compound; case; theory; remark; ground-state intrinsic atomic orbital charge q_IAO of Si [e]
SiO2/Si(001) stack (structure 3); "Si atom (bonded to 1 N at 1.71 Å and 3 Si at 2.30 to 2.39 Å; bonded to the added N; 0.8 Å into the Si from the interface) at a Si dangling bond (backed by three Si, a centre of the Pb family) with added NH2 (charge 0; 0.1 Å into the amorphous SiO2 from the interface) in a stack"; HSE06; one small model of the interface; 0.43
pseudomorphic Si0.5Ge0.5/Si(001); "Si atom (bonded to 3 Si at 2.35 to 2.42 Å; 2.1 Å from the defect's centre; 2.0 Å into the Si from the interface) at a Si vacancy (charge -2; 3.4 Å into the Si from the interface) in a stack"; HSE06; one small model of the interface; -0.11
N-incorporated SiO2 on 4H-SiC(11-20); "Si atom (bonded to 4 C at 1.85 to 1.96 Å; 3.0 Å from the defect's centre; 5.3 Å into the 4H-SiC from the other interface) at interstitial H (charge +1; 7.3 Å into the 4H-SiC from the interface) in a stack"; HSE06; one small model of the interface; 1.11
HfO2/SiO2/Si0.5Ge0.5(001) (channel strained to Si); "Si atom (bonded to 1 P at 2.29 Å and 3 Si at 2.35 to 2.40 Å; bonded to the added P; 1.8 Å into the Si0.5Ge0.5 from the Si0.5Ge0.5/SiO2 interface at the channel's upper face) at a Si dangling bond (backed by one Ge, one O and one Si) with P in place of the Si (charge 0; 0.5 Å into the Si0.5Ge0.5 from the Si0.5Ge0.5/SiO2 interface at the channel's upper face) in a stack"; HSE06; "one small model of the interface; the alloy is an ordered stand-in"; -0.04
GaN(1-100) with an overlayer of SiO2; "Si atom (bonded to 3 O at 1.57 to 1.85 Å and 1 N at 1.79 Å; 2.2 Å from the defect's centre; 0.7 Å into the amorphous SiO2 from the interface) at an O vacancy (charge +2; 1.4 Å into the amorphous SiO2 from the interface) in a stack"; HSE06; one small model of the interface; 1.71
Hf0.5Zr0.5O2/SiO2/Si(001); "Si atom (bonded to 4 O at 1.60 to 1.68 Å; 2.2 Å from the defect's centre; 1.0 Å into the amorphous SiO2 from the SiO2/Hf0.5Zr0.5O2 interface nearest the channel's lower face) at interstitial H (charge +1; 1.0 Å into the amorphous Hf0.5Zr0.5O2 from the SiO2/Hf0.5Zr0.5O2 interface nearest the channel's lower face) in a stack"; HSE06; one small model of the interface; 1.79
Si3N4 on polar-face GaN; "Si atom (bonded to 4 N at 1.70 to 1.89 Å; 2.8 Å from the defect's centre; 2.2 Å into the amorphous Si3N4 from the interface at the Ga face (0001) of GaN) at an N dangling bond (backed by two Si) (charge 0; spin moment 1 μB; 3.3 Å into the amorphous Si3N4 from the interface at the Ga face (0001) of GaN) in a stack"; HSE06; one small model of the interface; 1.48